Formula; Symmetry; Functional; Result
Cs2NaTiF6; C2/m; r2SCAN+U shifted to the HSE06 gap; "energy at which direct absorption first reaches 1 per micrometre 7.95 eV; calculated excess of the optical onset over the energy gap 4.69 eV; energy at which direct absorption first reaches 10 per micrometre 8.09 eV; absorption coefficient at 589 nm from direct transitions 0.00 per μm; ideal PCE at 0.5 μm absorber thickness (direct transitions only) 0.2 %"
TiPt7Si2; I4/mmm; r²SCAN; "shear modulus μ 94.3 GPa; Young's modulus 250 GPa; transverse contraction ratio 0.33; ρ 16 g/cc; K 240 GPa; elastic anisotropy index Aᵁ 0.36"
Pb3O(BO3)F; Pbcm; r2SCAN+rVV10; E_form -1.90 eV per atom
LaRhPt; P-6m2; r²SCAN; E_form -0.91 eV per atom
Cs3Pb2NpS6; C2/m; r2SCAN+rVV10 shifted to the HSE06 gap; "long-wavelength index of refraction 2.49; electronic part of the relative permittivity (ε_el) 6.21; refractive index at a wavelength of 589 nm 2.79; long-wavelength birefringence 0.248; birefringence at 589 nm 0.503; energy at which direct absorption first reaches 1 per micrometre 1.64 eV"
La2ZnVO6; P21/c; r2SCAN+U; elastic tensor component C46 2.2 GPa
Sr3Pd2Sn3; C2/m; r²SCAN; "Im ε_inter at ħω = 3 eV 6.1; Im ε_inter at ħω = 5 eV 5.9"
BaSr6Mg6; Immm; r²SCAN; "orbital-resolved DOS at E_F for Ba 5d (eV⁻¹ per Ba atom) 1.19; orbital-resolved DOS at E_F for Sr 4d (eV⁻¹ per Sr atom) 1.23"
Cs2CaV2O7; P21/c; r²SCAN; "electron effective mass at 2° from the a axis 13 m₀; m_e* along b 18 m₀; electron mass 2° off the ab-plane normal 40 m₀"
MgV3O8; Cm; r2SCAN+U; "hole effective mass along b 2.3 m₀; effective hole mass parallel to a 22 m₀"
PuB6; Pm-3m; r²SCAN; "minimum B–B interatomic distance 1.64 Å; d_NN(Pu–B) 3.02 Å"
Na2SbAsTe4; P2/m; r2SCAN+rVV10; electron effective mass 0.16 m₀
NbO-type WN; -; r²SCAN; "elastic tensor component C11 843 GPa; elastic tensor component C12 140 GPa; elastic tensor component C44 192 GPa"
LaRhCuSn2; P21/m; r²SCAN; DOS at the Fermi level 0.49 per eV per atom
Tb3YN4; Cmmm; r²SCAN; E(VB) − E(VB−1) 0.00 eV
Ca6MgZn; I4/mmm; r²SCAN; "unscreened plasma frequency 4.07 eV; Fermi velocity v_F (rms) 5.00 ×10⁵ m/s; ρλ 16.1 ×10⁻¹⁶ Ω m²; lowest Drude plasma frequency 4.00 eV; maximum plasma frequency 4.22 eV; resistivity scaling figure of merit ρλ for the best axis 14.8 ×10⁻¹⁶ Ω m²"
La5Co2Sb; I4/mcm; r²SCAN; DOS at the Fermi level 0.46 per eV per atom
BaPbCu2F8; I422; r2SCAN shifted to the HSE06 gap; "energy at which direct absorption first reaches 1 per micrometre 4.86 eV; calculated excess of the optical onset over the energy gap 0.05 eV; energy at which direct absorption first reaches 10 per micrometre 4.88 eV; absorption coefficient at 589 nm from direct transitions 0.00 per μm; ideal PCE at 0.5 μm absorber thickness (direct transitions only) 0.0 %"
Ni2AuSe4; P-1; r²SCAN; "unscreened plasma frequency 2.68 eV; Fermi velocity v_F (rms) 3.18 ×10⁵ m/s; ρλ 23.3 ×10⁻¹⁶ Ω m²; lowest Drude plasma frequency 1.91 eV; maximum plasma frequency 3.51 eV; resistivity scaling figure of merit ρλ for the best axis 14.1 ×10⁻¹⁶ Ω m²"
Ba3Bi2ZnO9; P-3m1; r²SCAN; "Im ε_inter at ħω = 3 eV 1.5; Im ε_inter at ħω = 5 eV 2.0"
K3PaU2S6; C2/m; r2SCAN+rVV10; calculated electronic band gap 0.00 eV
C18H24N2O4; P-1; r2SCAN+rVV10 shifted to the HSE06 gap; "long-wavelength index of refraction 1.66; electronic part of the relative permittivity (ε_el) 2.77; refractive index at a wavelength of 589 nm 1.69; long-wavelength birefringence 0.270; birefringence at 589 nm 0.292; Abbe's number 38"
Fr2ThO3; C2/m; r2SCAN + SOC; "spin-orbit-induced spin splitting in the valence band 0.00 meV; valence-band spin-splitting coefficient α 0.00 eV Å; spin-orbit-induced spin splitting in the conduction band 0.00 meV; spin-splitting parameter α of the conduction band 0.00 eV Å"
LaZn3In; Cmme; r²SCAN; "absolute value of eQV_zz/h at the indium nucleus 197 MHz; position of the highest-frequency peak in the indium NQR spectrum 32.5 MHz"